{"formula": "NbMoCu2Al4", "sg": "C2, No. 5", "xc": "BEEF-vdW", "formation energy [eV per atom]": -0.2}
{"formula": "ordered GeS0.2SeTe0.8", "sg": "P3m1, No. 156", "xc": "r2SCAN+D3(BJ)", "formation energy [eV per atom]": -0.1}
{"formula": "Ce3LuTe2SeS", "sg": "Pm, No. 6", "xc": "MACE-MPA-0 (machine-learned potential)", "formation energy [eV per atom]": -1.6}
{"formula": "ordered Ir2Mg0.5Zn0.5Ti", "sg": "I4/mmm, No. 139", "xc": "SCAN", "remark": "doubtful: it includes the strain energy of another functional's geometry", "formation energy [eV per atom]": -0.8}